According to HSE06, the complex formed by a nitrogen-for-oxygen substitution and an interstitial fluorine atom (N_O–F_i) in baddeleyite (zirconia) (charge -1, spin 1/2, on the O site with 3 Zr at a mean 2.09 Å, about C1 symmetry, nucleus: Zr with 7 O at 2.05 to 2.29 Å, 4.4 Å from the atom with the most spin) (remark: this charge is never the stable one; the isotropic part is numerically unsure by about 3 MHz; the isotropic part lacks core polarization) has a ⁹¹Zr isotropic hyperfine coupling constant of -5.17 MHz.